First-principles data

Within PBEsol, Cu2SrBa (P4/mmm) is found to have a formation energy of 0.10 eV/atom.

Within PET-MAD-S 1.6 (machine-learned potential), GaSc4N5 (R-3m) is found to have a bulk modulus B_0 of 212 GPa.

Within MACE-MPA-0 (machine-learned potential), Ni3InSi2 (P6/mmm) is found to have a shear modulus (VRH average) of 73.34 GPa, a Hill-averaged Young's modulus of 187.3 GPa, an elastic tensor component C11 of 234.0 GPa, an elastic tensor component C12 of 81.52 GPa, an elastic tensor component C13 of 86.99 GPa and an elastic tensor component C33 of 289.6 GPa.

Within LDA, IrRu2Hf3 (P4/mmm) (remark: doubtful: it includes the strain energy of another functional's geometry) is found to have a formation energy of -0.80 eV/atom.